Crystal & Case & Method & Remark & Result \\
\hline
amorphous oxide of In and Zn in the atomic ratio 1:5 & Zn atom (neighbours O at 1.93, 1.96, 2.02 and 2.09 Å; nearest metal Zn at 2.74 Å), defect-free, melt-quenched sample 4 & r2SCAN & not checked against measurements; a learned potential made the glass & Zn 1s binding energy shift in the initial-state approximation, relative to the Zn mean in the pristine film -0.12 eV \\
amorphous In-Ga-Zn-O (In:Ga:Zn = 1:2:1) & Zn atom (bonded to 5 O; to 4 O without the defect; 3.43 Å from the defect) at interstitial H (charge +1; as a hydroxyl; nearest metals Ga at 2.4 Å, Ga at 2.8 Å, Ga at 2.8 Å, Zn at 2.8 Å and Ga at 2.9 Å) & r2SCAN & not checked against measurements; a learned potential made the glass; includes a lasting rearrangement of the glass; without the cell's charged background, about 0.2 eV higher per unit of positive charge; with the core hole its sign may differ & Zn 1s binding energy shift in the initial-state approximation, relative to the Zn mean in the pristine film 0.23 eV; defect-induced initial-state shift in the Zn 1s binding energy of the same atom 0.09 eV \\
amorphous In-Ga-Zn-O (In:Ga:Zn = 5:1:6) & Zn atom (bonded to 3 O and 1 H; to 4 O without the defect; 1.73 Å from the defect) at an O vacancy holding one H (charge -1; as H on metal; the missing O was bonded to 4 Zn; nearest metals Zn at 1.8 Å, Zn at 1.9 Å, Zn at 2.1 Å, Zn at 2.1 Å and Ga at 3.5 Å) & r2SCAN & not checked against measurements; a learned potential made the glass; it may ionize in a larger cell; metals trap two of the electrons, and in HSE06 such forms are almost never as stable as charge +1; without the cell's charged background, about 0.2 eV higher per unit of positive charge; with the core hole its sign may differ & Zn 1s binding energy shift in the initial-state approximation, relative to the Zn mean in the pristine film 0.86 eV; defect-induced initial-state shift in the Zn 1s binding energy of the same atom 0.81 eV \\
amorphous In-Ga-Zn-O (In:Ga:Zn = 2:1:3) & Zn atom (bonded to 5 O; 3.61 Å from the defect) at interstitial H (charge +1; as a hydroxyl; nearest metals Zn at 2.4 Å, Zn at 2.4 Å, In at 2.5 Å, In at 2.6 Å and In at 2.7 Å) & r2SCAN & not checked against measurements; a learned potential made the glass; without the cell's charged background, about 0.2 eV higher per unit of positive charge; with the core hole its sign may differ & Zn 1s binding energy shift in the initial-state approximation, relative to the Zn mean in the pristine film -0.17 eV; defect-induced initial-state shift in the Zn 1s binding energy of the same atom 0.07 eV \\
amorphous Ga-Zn oxide (Ga:Zn = 5:1) & Zn atom (bonded to 4 O; 3.97 Å from the defect) at interstitial H (charge +1; as a hydroxyl; nearest metals Ga at 2.4 Å, Ga at 2.4 Å, Ga at 2.6 Å, Zn at 2.7 Å and Zn at 3.1 Å) & r2SCAN & not checked against measurements; a learned potential made the glass; without the cell's charged background, about 0.2 eV higher per unit of positive charge; with the core hole its sign may differ & Zn 1s binding energy shift in the initial-state approximation, relative to the Zn mean in the pristine film -0.02 eV; defect-induced initial-state shift in the Zn 1s binding energy of the same atom -0.09 eV \\
amorphous In-Ga-Zn oxide (In:Ga:Zn = 1:3:6) & Zn atom (bonded to 4 O; 2.37 Å from the defect) at interstitial H (charge -1; as a hydroxyl; nearest metals Zn at 2.4 Å, Zn at 2.4 Å, Ga at 2.6 Å, In at 2.7 Å and Ga at 3.0 Å) & r2SCAN & not checked against measurements; a learned potential made the glass; metals trap two of the electrons, and in HSE06 such forms are almost never as stable as charge +1; includes a lasting rearrangement of the glass; without the cell's charged background, about 0.2 eV higher per unit of positive charge; with the core hole its sign may differ & Zn 1s binding energy shift in the initial-state approximation, relative to the Zn mean in the pristine film 0.31 eV; defect-induced initial-state shift in the Zn 1s binding energy of the same atom 0.00 eV \\
amorphous oxide of In and Zn in the atomic ratio 1:1 & Zn atom (bonded to 4 O; 3.70 Å from the defect) at an O vacancy (charge 0; the missing O was bonded to 2 In and 2 Zn; nearest metals Zn at 1.7 Å, In at 1.8 Å, In at 2.1 Å, Zn at 2.3 Å and Zn at 3.0 Å) & r2SCAN & not checked against measurements; a learned potential made the glass; with the core hole its sign may differ & Zn 1s binding energy shift in the initial-state approximation, relative to the Zn mean in the pristine film 0.12 eV; defect-induced initial-state shift in the Zn 1s binding energy of the same atom 0.14 eV \\
amorphous oxide of Ga and Zn in the atomic ratio 1:5 & Zn atom (bonded to 4 O; 3.90 Å from the defect) at an O vacancy (charge +2; the missing O was bonded to 1 Ga and 3 Zn; nearest metals Zn at 2.3 Å, Zn at 2.4 Å, Zn at 2.5 Å, Ga at 3.1 Å and Zn at 3.4 Å) & r2SCAN & not checked against measurements; a learned potential made the glass; includes a lasting rearrangement of the glass; without the cell's charged background, about 0.2 eV higher per unit of positive charge; with the core hole its sign may differ & Zn 1s binding energy shift in the initial-state approximation, relative to the Zn mean in the pristine film 0.19 eV; defect-induced initial-state shift in the Zn 1s binding energy of the same atom -0.11 eV \\
amorphous In-Zn oxide (In:Zn = 1:2) & Zn atom (bonded to 4 O; 2.48 Å from the defect) at interstitial H (charge +1; as a hydroxyl; nearest metals Zn at 2.5 Å, Zn at 2.5 Å, Zn at 2.7 Å, Zn at 2.7 Å and In at 2.8 Å) & r2SCAN & not checked against measurements; a learned potential made the glass; without the cell's charged background, about 0.2 eV higher per unit of positive charge; with the core hole its sign may differ & Zn 1s binding energy shift in the initial-state approximation, relative to the Zn mean in the pristine film 0.10 eV; defect-induced initial-state shift in the Zn 1s binding energy of the same atom -0.09 eV \\
amorphous InGaZnO₄ with a low mass density of 5.24 g cm⁻³ & Zn atom (bonded to 5 O; to 4 O without the defect; 2.56 Å from the defect) at interstitial H (charge -1; as a hydroxyl; nearest metals Zn at 2.5 Å, Zn at 2.6 Å, In at 2.8 Å, Ga at 2.9 Å and Zn at 3.1 Å) & r2SCAN & not checked against measurements; a learned potential made the glass; the structure isn't a minimum in HSE06; metals trap two of the electrons, and in HSE06 such forms are almost never as stable as charge +1; without the cell's charged background, about 0.2 eV higher per unit of positive charge; with the core hole its sign may differ & Zn 1s binding energy shift in the initial-state approximation, relative to the Zn mean in the pristine film -0.05 eV; defect-induced initial-state shift in the Zn 1s binding energy of the same atom -0.56 eV \\
amorphous In-Ga-Zn-O (In:Ga:Zn = 1:1:4) & Zn atom (bonded to 4 O; 2.48 Å from the defect) (the lower in shift of 2 such) at interstitial H (charge -1; as a hydroxyl; nearest metals Zn at 2.5 Å, Zn at 2.5 Å, Zn at 2.5 Å, Zn at 2.8 Å and Ga at 3.2 Å) & r2SCAN & not checked against measurements; a learned potential made the glass; it may ionize in a larger cell; metals trap two of the electrons, and in HSE06 such forms are almost never as stable as charge +1; without the cell's charged background, about 0.2 eV higher per unit of positive charge; with the core hole its sign may differ & Zn 1s binding energy shift in the initial-state approximation, relative to the Zn mean in the pristine film 0.01 eV; defect-induced initial-state shift in the Zn 1s binding energy of the same atom 0.29 eV \\
amorphous In-Ga-Zn-O (In:Ga:Zn = 1:1:2) & Zn atom (neighbours O at 1.84, 1.85 and 1.99 Å; nearest metal Ga at 2.96 Å; 2.58 Å from the defect) at an O vacancy (charge +2; the missing O was bonded to 2 Ga and 1 Zn; nearest metals Zn at 2.6 Å, Ga at 2.9 Å, Ga at 3.0 Å, Zn at 3.1 Å and Zn at 3.2 Å) & r2SCAN & not checked against measurements; a learned potential made the glass; includes a lasting rearrangement of the glass; without the cell's charged background, about 0.2 eV higher per unit of positive charge; with the core hole its sign may differ & Zn 1s binding energy shift in the initial-state approximation, relative to the Zn mean in the pristine film 0.80 eV; defect-induced initial-state shift in the Zn 1s binding energy of the same atom 1.24 eV \\
amorphous In-Ga-Zn-O (In:Ga:Zn = 2:1:2) & Zn atom (bonded to 4 O; 2.66 Å from the defect) at an O vacancy (charge +2; the missing O was bonded to 1 In, 1 Ga and 1 Zn; nearest metals Zn at 2.7 Å, Zn at 2.7 Å, Ga at 2.8 Å, In at 3.1 Å and Ga at 3.6 Å) & r2SCAN & not checked against measurements; a learned potential made the glass; includes a lasting rearrangement of the glass; without the cell's charged background, about 0.2 eV higher per unit of positive charge; with the core hole its sign may differ & Zn 1s binding energy shift in the initial-state approximation, relative to the Zn mean in the pristine film 0.43 eV; defect-induced initial-state shift in the Zn 1s binding energy of the same atom 0.36 eV \\
amorphous Ga-Zn oxide (Ga:Zn = 2:1) & Zn atom (bonded to 4 O; 3.81 Å from the defect) at an O vacancy (charge 0; the missing O was bonded to 3 Ga; nearest metals Ga at 1.3 Å, Ga at 1.8 Å, Ga at 2.9 Å, Zn at 3.4 Å and Ga at 3.5 Å) & r2SCAN & not checked against measurements; a learned potential made the glass; includes a lasting rearrangement of the glass; with the core hole its sign may differ & Zn 1s binding energy shift in the initial-state approximation, relative to the Zn mean in the pristine film 0.08 eV; defect-induced initial-state shift in the Zn 1s binding energy of the same atom 0.25 eV \\
amorphous oxide of Ga and Zn in the atomic ratio 1:1 & Zn atom (bonded to 4 O; 2.40 Å from the defect) at interstitial H (charge -1; as H on metal; nearest metals Zn at 1.6 Å, Ga at 1.8 Å, Zn at 2.4 Å, Ga at 3.0 Å and Zn at 3.1 Å) & r2SCAN & not checked against measurements; a learned potential made the glass; usually not the lowest form at this charge; without the cell's charged background, about 0.2 eV higher per unit of positive charge; with the core hole its sign may differ & Zn 1s binding energy shift in the initial-state approximation, relative to the Zn mean in the pristine film -0.29 eV; defect-induced initial-state shift in the Zn 1s binding energy of the same atom -0.18 eV \\
amorphous In-Ga-Zn-O (In:Ga:Zn = 5:1:3) & Zn atom (bonded to 4 O; 2.99 Å from the defect) at an O vacancy holding two H (charge 0; as two H on metals; the missing O was bonded to 2 In and 2 Zn; nearest metals In at 2.1 Å, Zn at 2.3 Å, In at 2.4 Å, Zn at 2.6 Å and Zn at 3.7 Å) & r2SCAN & not checked against measurements; a learned potential made the glass; with the core hole its sign may differ & Zn 1s binding energy shift in the initial-state approximation, relative to the Zn mean in the pristine film 0.05 eV; defect-induced initial-state shift in the Zn 1s binding energy of the same atom -0.14 eV \\
amorphous oxide of Ga and Zn in the atomic ratio 1:2 & Zn atom (bonded to 5 O; to 4 O without the defect; 2.69 Å from the defect) at interstitial H (charge -1; as a hydroxyl; nearest metals Zn at 2.3 Å, Zn at 2.4 Å, Zn at 2.6 Å, Zn at 2.7 Å and Ga at 3.0 Å) & r2SCAN & not checked against measurements; a learned potential made the glass; metals trap two of the electrons, and in HSE06 such forms are almost never as stable as charge +1; includes a lasting rearrangement of the glass; without the cell's charged background, about 0.2 eV higher per unit of positive charge; with the core hole its sign may differ & Zn 1s binding energy shift in the initial-state approximation, relative to the Zn mean in the pristine film -0.07 eV; defect-induced initial-state shift in the Zn 1s binding energy of the same atom 0.35 eV \\
amorphous oxide of In and Zn in the atomic ratio 1:3 & Zn atom (bonded to 4 O; 3.74 Å from the defect) at interstitial H (charge +1; as a hydroxyl; nearest metals Zn at 2.3 Å, Zn at 2.5 Å, Zn at 2.5 Å, Zn at 2.5 Å and In at 2.6 Å) & r2SCAN & not checked against measurements; a learned potential made the glass; without the cell's charged background, about 0.2 eV higher per unit of positive charge; with the core hole its sign may differ & Zn 1s binding energy shift in the initial-state approximation, relative to the Zn mean in the pristine film -0.13 eV; defect-induced initial-state shift in the Zn 1s binding energy of the same atom 0.07 eV \\
amorphous In-Ga-Zn-O (In:Ga:Zn = 3:1:1) & Zn atom (bonded to 4 O; 2.79 Å from the defect) at an O vacancy holding one H (charge -1; as H on metal; the missing O was bonded to 3 In and 1 Ga; nearest metals Ga at 1.6 Å, In at 1.8 Å, In at 2.3 Å, In at 2.7 Å and In at 3.4 Å) & r2SCAN & not checked against measurements; a learned potential made the glass; metals trap two of the electrons, and in HSE06 such forms are almost never as stable as charge +1; without the cell's charged background, about 0.2 eV higher per unit of positive charge; with the core hole its sign may differ & Zn 1s binding energy shift in the initial-state approximation, relative to the Zn mean in the pristine film 0.33 eV; defect-induced initial-state shift in the Zn 1s binding energy of the same atom 0.20 eV \\
amorphous In-Ga-Zn-O (In:Ga:Zn = 1:4:1) & Zn atom (bonded to 4 O; 3.60 Å from the defect) at an O vacancy holding one H (charge -1; as H on metal; the missing O was bonded to 1 In, 1 Ga and 1 Zn; nearest metals Ga at 1.5 Å, In at 1.8 Å, Zn at 2.3 Å, In at 3.4 Å and Ga at 3.6 Å) & r2SCAN & not checked against measurements; a learned potential made the glass; metals trap two of the electrons, and in HSE06 such forms are almost never as stable as charge +1; without the cell's charged background, about 0.2 eV higher per unit of positive charge; with the core hole its sign may differ & Zn 1s binding energy shift in the initial-state approximation, relative to the Zn mean in the pristine film 0.01 eV; defect-induced initial-state shift in the Zn 1s binding energy of the same atom -0.07 eV \\
amorphous In-Ga-Zn oxide (In:Ga:Zn = 4:1:1) & Zn atom (bonded to 4 O; 3.52 Å from the defect) at an O vacancy with one H 4.0 Å away (charge -1; as H on metal; the missing O was bonded to 4 In; the metals nearest to the vacant site are In at 1.7 Å, In at 1.9 Å, In at 2.0 Å, Zn at 3.7 Å and Ga at 3.8 Å) & r2SCAN & not checked against measurements; a learned potential made the glass; metals trap two of the electrons, and in HSE06 such forms are almost never as stable as charge +1; without the cell's charged background, about 0.2 eV higher per unit of positive charge; with the core hole its sign may differ & Zn 1s binding energy shift in the initial-state approximation, relative to the Zn mean in the pristine film -0.34 eV; defect-induced initial-state shift in the Zn 1s binding energy of the same atom -0.04 eV \\